At the DFT-r2SCAN level, the (110) surface of Ba3GaO5 (I4/mcm) (ending in half a plane of O over Ba2Ga2O4) shows a work function of 4.71 eV.
According to DFT-r2SCAN, the (001) surface of Ho2Al (Pnma) (ending in Ho over Al) has a work function of 2.86 eV.
At the DFT-r2SCAN level, the (111) surface of SrRh2B2 (Fddd) (ending in Sr over B) shows a work function of 2.65 eV.
According to DFT-r2SCAN, the (0001) surface of Mg2NiCu3 (R-3m) (ending in Mg over Ni) has a work function of 3.90 eV.
According to DFT-r2SCAN, the (0001) face of BaMg₂ (P6₃/mmc) (a half-occupied layer of Mg termination above Ba) has a work function of 2.22 eV.
According to DFT-r2SCAN, the (023) surface of Ba13Ca2 (P-1) (ending in Ba13Ca2 over Ba13Ca2) has a work function of 2.48 eV.
According to DFT-r2SCAN, the (001) face of Cr₃CAs (Cmcm) (Cr termination above C) has a work function of 4.30 eV.
According to r2SCAN+rVV10, the (11-1) surface of Tb16B4Br23 (C2/m) (ending in Br (out of 3 Br) over Br, Tb, 2 Br (out of 3 Br) and Tb) has a work function of 3.45 eV.